| crystal | system | functional | remark | result |
|---|---|---|---|---|
| OH-terminated SiO2(101) (α-cristobalite, single silanols, 4.9 OH nm⁻²) | etch step (*O)SiF3 + HF(g) + NH3(g) → *OH + NH3(g) + SiF4(g) (HF breaking the last Si-O back bond, with NH3 as the proton's relay), cell area 1.63 nm² | rev-vdW-DF2//r2SCAN+rVV10 | not checked against measurements; a proton is already shared or passed in the adsorbed state | co-adsorption energy of both molecules before reaction (negative if bound) -1.78 eV |
| amorphous Si3N4 with surface concentrations [F] = 4.3 nm⁻² and [NH] = 4.3 nm⁻² | etch step (*N)SiF3 + HF(g) + H2O(g) → *NH + H2O(g) + SiF4(g) (HF breaking the last Si-N back bond, with H2O as the proton's relay; once the site has reacted with 2 HF), at the Si atom initially coordinated to three F at 1.57, 1.57 and 1.58 Å and one N at 1.68 Å, breaking the 1.68 Å bond, 1.16 nm² supercell | HSE06-D3(BJ)//r2SCAN+rVV10 | not checked against measurements; one patch of a glass that a learned potential made; one site of one small amorphous model; the reference surface relaxed to a lower form; the surface is metastable, as it has a lower form | co-adsorption energy of both molecules before reaction (negative if bound) -1.05 eV |
| hydroxylated β-Ga2O3(010) with 5.8 terminal and 5.8 bridging OH per nm² | etch step *Ga + *OH + HF(g) + H2O(g) → *Ga-F + H2O(g) + H2O(g) (HF turning OH into H2O, with H2O as the proton's relay), cell area 1.37 nm² | HSE06-D3(BJ)//r2SCAN+rVV10 | not checked against measurements | co-adsorption energy of both molecules before reaction (negative if bound) -1.23 eV; reaction energy (from the separated reactants to the separated products) 0.22 eV; reaction energy (from the separated reactants to the separated products, at the best site found) -0.38 eV; reaction energy (from the separated reactants to the adsorbed products, before desorption) -1.68 eV |
| Ge(111), with one H on each top Ge atom | etch step (*Ge)GeF3 + HF(g) + H2O(g) → *GeH + GeF4(g) + H2O(g) (HF breaking the last Ge-Ge back bond, with H2O as the proton's relay; once the site has reacted with 2 HF), 1.25 nm² cell | HSE06-D3(BJ)//r2SCAN+rVV10 | not checked against measurements | co-adsorption energy of both molecules before reaction (negative if bound) -0.86 eV; reaction energy (from the separated reactants to the separated products, at the best site found) 0.24 eV |
| GaN(0001), with three F for every four top Ga atoms | etch step *GaF2 + *N + HF(g) + H2O(g) → *GaF2-F + *N-H + H2O(g), where F is shared with Ga (HF splitting its H-F bond over GaF2 and N, with H2O as the proton's relay), 1.05 nm² cell | r2SCAN+rVV10 | not checked against measurements; the polar slab has an unscreened field | co-adsorption energy of both molecules before reaction (negative if bound) -3.26 eV |
| (2×2)-reconstructed GaAs(100) surface with singly H-capped As dimers | etch step *Ga + *AsH + HF(g) + NH3(g) → *Ga-F + *AsH-H + NH3(g) (HF splitting its H-F bond over Ga and AsH, with NH3 as the proton's relay), 1.28 nm² supercell | r2SCAN+rVV10 | not checked against measurements | co-adsorption energy of both molecules before reaction (negative if bound) -1.15 eV; reaction energy (from the separated reactants to the separated products) -0.25 eV; reaction energy (from the separated reactants to the adsorbed products, before desorption) -0.51 eV; desorption energy of the gaseous product 0.26 eV |